{"compound": "magnesium tin zinc oxide MgSn2ZnO4", "space_group": "P4mm", "method": "rVV10", "mean electron effective mass [m_e]": 0.36}